{"compound": "surface-hydroxylated m-HfO2(-111) (2.3 OH_t and 2.3 OH_br per nm²)", "system": "C atom (in C5H9O2; bonded to 3 H and C; one of 3 alike) of reacted tBuCOOH (split into C5H9O2 (on Hf) and H (on O)), adsorption density 0.76 nm⁻²", "method": "r²SCAN ΔSCF on r²SCAN+rVV10 geometries", "remark": "not checked against measurements; other products may be lower", "core-level C 1s binding-energy shift (relative to C bonded to 3 H and C in gaseous tBuCOOH) [eV]": -0.43, "initial-state part of the C 1s shift (relative to C bonded to 3 H and C in gaseous tBuCOOH) [eV]": 0.55, "final-state (screening) part of the C 1s shift (relative to C bonded to 3 H and C in gaseous tBuCOOH) [eV]": -0.98}
{"compound": "bare Mo(110)", "system": "C atom (in C4H9S; bonded to 2 H and 2 C; the lower in binding energy of 2 such) of reacted BuSH (split into C4H9S (on Mo) and H (on Mo)), coverage 0.89 per nm²", "method": "PBEsol ΔSCF on r²SCAN+rVV10 geometries", "remark": "not checked against measurements; other products may be lower", "core-level C 1s binding-energy shift (relative to C bonded to 2 H and 2 C in gaseous BuSH, 1.52 and 1.53 Å from its heavy neighbours, after adding the adsorbate-free surface's work function) [eV]": -1.21}
{"compound": "SiO2 on (11-20)-oriented SiC (4H polytype)", "system": "C atom (bonded to 1 C at 1.47 Å and 3 Si at 1.79 to 1.82 Å; bonded to the added C; 7.3 Å into the 4H-SiC from the interface) at interstitial C (charge -2; 6.5 Å into the 4H-SiC from the interface) in a stack", "method": "PBEsol ΔSCF on HSE06 geometries", "remark": "atoms' shifts narrowly missed their lab check; one small model of the interface", "core-level C 1s binding-energy shift (relative to the same atom without the defect) [eV]": -1.58, "initial-state part of the C 1s shift (relative to the same atom without the defect) [eV]": -1.58, "final-state (screening) part of the C 1s shift (relative to the same atom without the defect) [eV]": 0.00}
{"compound": "α-cristobalite SiO2(101) with 4.9 single silanols per nm²", "system": "C atom (in C10H18HfNO; bonded to H, 2 C and Hf; one of 5 alike) of the adsorbed product of the step O-Hf(C5H5)(NMe2)2* + iPrOH → O-Hf(C5H5)(NMe2)(OiPr)* + HNMe2 (earlier: HfCp(NMe2)3 binds at O-H and loses NMe2 as HNMe2), coverage 0.61 per nm²", "method": "PBEsol ΔSCF on r²SCAN+rVV10 geometries", "remark": "not checked against measurements; the product may have lower forms", "core-level C 1s binding-energy shift (relative to C bonded to H, 2 C and Hf in gaseous HfCp(NMe2)3) [eV]": 0.29}
{"compound": "CoSi2(111) without adsorbates, its outer trilayer consisting of one Co plane between two Si planes", "system": "C atom (in CH3Al; bonded to 3 H and Al) of reacted AlHMe2 (split into CH3Al (on Co and Si), H (on Co and Si) and CH3 (on Si)), adsorption density 0.91 nm⁻²", "method": "r²SCAN ΔSCF on r²SCAN+rVV10 geometries", "remark": "not checked against measurements; other products may be lower", "core-level C 1s binding-energy shift (relative to C bonded to 3 H and Al in gaseous AlHMe2, after adding the adsorbate-free surface's work function) [eV]": -1.33, "initial-state part of the C 1s shift (relative to C bonded to 3 H and Al in gaseous AlHMe2, after adding the adsorbate-free surface's work function) [eV]": 0.78, "final-state (screening) part of the C 1s shift (relative to C bonded to 3 H and Al in gaseous AlHMe2, after adding the adsorbate-free surface's work function) [eV]": -2.11}
{"compound": "bare Ru(0001) surface", "system": "C atom (in C14H16Ru; bonded to 2 C and Ru, and to Ru of the surface) of reacted Ru(EtCp)2 (split into C14H16Ru (on Ru) and 2 × H (on Ru)), adsorption density 0.99 nm⁻²", "method": "RPBE ΔSCF on r²SCAN+rVV10 geometries", "remark": "not checked against measurements; other products may be lower", "core-level C 1s binding-energy shift (relative to C bonded to H, 2 C and Ru in gaseous Ru(EtCp)2, 1.43, 1.43 and 2.18 Å from its heavy neighbours, after adding the adsorbate-free surface's work function) [eV]": -0.74}
{"compound": "bare Si(100) p(2×2) surface with tilted dimers", "system": "C atom (in C3H9Si; bonded to 3 H and Si; one of 3 alike) of the adsorbed product of the step SiMe3(NMe2) → SiMe3* + NMe2*, adsorption density 0.85 nm⁻²", "method": "HSE06 ΔSCF on r²SCAN+rVV10 geometries", "remark": "not checked against measurements; the product may have lower forms", "core-level C 1s binding-energy shift (relative to C bonded to 3 H and Si in gaseous SiMe3(NMe2)) [eV]": -0.48}
{"compound": "bare NiAl(110) surface", "system": "C atom (bonded to O and Co; one of 2 alike) of intact adsorbed Co(CO)3(NO), adsorption density 1.08 nm⁻²", "method": "RPBE ΔSCF on r²SCAN+rVV10 geometries", "remark": "not checked against measurements", "core-level C 1s binding-energy shift (relative to C bonded to O and Co in gaseous Co(CO)3(NO), after adding the adsorbate-free surface's work function) [eV]": -2.72}
{"compound": "(111) surface of TiN with a full NH overlayer where the next nitrogen layer would lie", "system": "C atom (in C3H9Si; bonded to 3 H and Si; one of 3 alike) of the adsorbed product of the step N-H* + SiMe3(NMe2) → N-SiMe3* + HNMe2, adsorption density 1.08 nm⁻²", "method": "PBEsol ΔSCF on r²SCAN+rVV10 geometries", "remark": "not checked against measurements; an idealized termination; the product may have lower forms; the hole is probably overscreened in this small cell", "core-level C 1s binding-energy shift (relative to C bonded to 3 H and Si in gaseous SiMe3(NMe2), after adding the adsorbate-free surface's work function) [eV]": -2.25}
{"compound": "C", "space_group": "Fd-3m", "system": "Ru on C's site, charge 0, atom: C with 3 C at 1.51 Å and 1 Ru at 1.81 Å, 1.8 Å from the defect", "method": "HSE06 ΔSCF on r²SCAN geometries", "remark": "such values missed their lab check", "core-level C 1s binding-energy shift (relative to the perfect crystal) [eV]": -1.31}
{"compound": "bare W(110)", "system": "C atom (bonded to 3 H and C; one of 2 alike) of intact adsorbed 3-hexyne, coverage 0.88 per nm²", "method": "RPBE ΔSCF on r²SCAN+rVV10 geometries", "remark": "not checked against measurements", "core-level C 1s binding-energy shift (relative to C bonded to 3 H and C in gaseous hexyne, after adding the adsorbate-free surface's work function) [eV]": -1.03}
{"compound": "clean m-ZrO2(-111)", "system": "C atom (bonded to H and 2 O, and to O of the surface) of intact adsorbed HCOOH, adsorption density 0.75 nm⁻²", "method": "r²SCAN ΔSCF on r²SCAN+rVV10 geometries", "remark": "not checked against measurements; at best metastable, as a reacted form is lower", "core-level C 1s binding-energy shift (relative to C bonded to H and 2 O in gaseous HCOOH) [eV]": -1.27, "initial-state part of the C 1s shift (relative to C bonded to H and 2 O in gaseous HCOOH) [eV]": 1.01, "final-state (screening) part of the C 1s shift (relative to C bonded to H and 2 O in gaseous HCOOH) [eV]": -2.28}
{"compound": "Ir(111) surface with a 1/4 ML (2×2) oxygen overlayer in fcc hollow sites", "system": "C atom (in CH3In; bonded to 3 H and In) of reacted InMe3 (split into CH3In (on Ir) and 2 × CH3 (on Ir)), adsorption density 0.98 nm⁻²", "method": "PBEsol ΔSCF on r²SCAN+rVV10 geometries", "remark": "not checked against measurements; other products may be lower", "core-level C 1s binding-energy shift (relative to C bonded to 3 H and In in gaseous InMe3, after adding the adsorbate-free surface's work function) [eV]": 0.20}
{"compound": "pristine surface of amorphous InGaZnO4", "system": "C atom (bonded to 3 H and Si; one of 3 alike) of intact adsorbed SiHMe3, adsorption density 0.86 nm⁻²", "method": "PBEsol ΔSCF on r²SCAN+rVV10 geometries", "remark": "not checked against measurements; one small patch, and a learned potential made the glass; at best metastable, as a reacted form is lower", "core-level C 1s binding-energy shift (relative to C bonded to 3 H and Si in gaseous SiHMe3) [eV]": 0.05}
{"compound": "bare RuAl(110)", "system": "C atom (in C11H22HfN3; bonded to H and 2 C, and to Ru of the surface; one of 2 alike) of reacted HfCp(NMe2)3 (split into C11H22HfN3 (on Al and Ru) and H (on Ru)), coverage 1.00 per nm²", "method": "r²SCAN ΔSCF on r²SCAN+rVV10 geometries", "remark": "not checked against measurements; other products may be lower", "core-level C 1s binding-energy shift (relative to C bonded to H, 2 C and Hf in gaseous HfCp(NMe2)3, after adding the adsorbate-free surface's work function) [eV]": -1.25, "initial-state part of the C 1s shift (relative to C bonded to H, 2 C and Hf in gaseous HfCp(NMe2)3, after adding the adsorbate-free surface's work function) [eV]": 1.21, "final-state (screening) part of the C 1s shift (relative to C bonded to H, 2 C and Hf in gaseous HfCp(NMe2)3, after adding the adsorbate-free surface's work function) [eV]": -2.46}
{"compound": "bare AlN(10-10) surface", "system": "C atom (in C3H7O; bonded to 3 H and C; C-C 1.54 Å) of reacted iPrOH (split into C3H7O (on Al) and H (on N)), adsorption density 1.08 nm⁻²", "method": "HSE06 ΔSCF on r²SCAN+rVV10 geometries", "remark": "not checked against measurements; other products may be lower", "core-level C 1s binding-energy shift (relative to C bonded to 3 H and C in gaseous iPrOH) [eV]": -0.95}
{"compound": "hydroxyl-terminated α-Al2O3(0001) at a bridging OH coverage of 15.3 nm⁻²", "system": "C atom (in CH3O3S; bonded to 3 H and S) of the adsorbed product of the step OH* + MeSO3H → O3SMe* + H2O, adsorption density 0.73 nm⁻²", "method": "HSE06 ΔSCF on r²SCAN+rVV10 geometries", "remark": "not checked against measurements; the product may have lower forms", "core-level C 1s binding-energy shift (relative to C bonded to 3 H and S in gaseous MeSO3H) [eV]": -2.35}
{"compound": "β-Si3N4(0001) with 6.0 NH2 and 6.0 NH per nm²", "system": "C atom (in C2H7AlN; bonded to 3 H and C) of the adsorbed product of the step N-AlEt2* + NH3 → N-AlEt(NH2)* + C2H6 (earlier: AlEt3 monomer binds at N-H and loses Et as C2H6), coverage 0.67 per nm²", "method": "PBEsol ΔSCF on r²SCAN+rVV10 geometries", "remark": "not checked against measurements; the product may have lower forms", "core-level C 1s binding-energy shift (relative to C bonded to 3 H and C in gaseous AlEt3) [eV]": -1.35}
{"compound": "bare Co(0001) surface", "system": "C atom (in C10H9Ru; bonded to 2 C and Ru, and to 3 Co of the surface) of reacted RuCp2 (split into C10H9Ru (on Co) and H (on Co)), adsorption density 1.19 nm⁻²", "method": "PBEsol ΔSCF on r²SCAN+rVV10 geometries", "remark": "not checked against measurements; other products may be lower", "core-level C 1s binding-energy shift (relative to C bonded to H, 2 C and Ru in gaseous RuCp2, after adding the adsorbate-free surface's work function) [eV]": -0.63}
{"compound": "bare Cu(111)", "system": "C atom (bonded to 3 H and C; one of 3 alike) of intact adsorbed GaEt3, coverage 1.14 per nm²", "method": "RPBE ΔSCF on r²SCAN+rVV10 geometries", "remark": "not checked against measurements", "core-level C 1s binding-energy shift (relative to C bonded to 3 H and C in gaseous GaEt3, after adding the adsorbate-free surface's work function) [eV]": -1.67}
{"compound": "dimer-reconstructed Si0.5Ge0.5(100) bearing OH on Si and H on Ge in all dimers, in an alternating left-right pattern along the row", "system": "C atom (in CH3; bonded to 3 H, and to Si of the surface) of reacted InMe3 (split into C2H6In (on Ge and O) and CH3 (on Si)), adsorption density 0.82 nm⁻²", "method": "HSE06 ΔSCF on r²SCAN+rVV10 geometries", "remark": "not checked against measurements; one random arrangement of the alloy; other products may be lower", "core-level C 1s binding-energy shift (relative to C bonded to 3 H and In in gaseous InMe3) [eV]": -1.01}